First-principles data

MACE-MPA-0 (machine-learned potential) run on Rb3CoH6 (Fm-3m) finished: formation energy = -0.22 eV/atom